{"compound": "orthorhombic NbTaSrLi₂S₇", "space_group": "Cmmm", "method": "GGA-PBEsol", "formation energy per atom [eV/atom]": -1.14}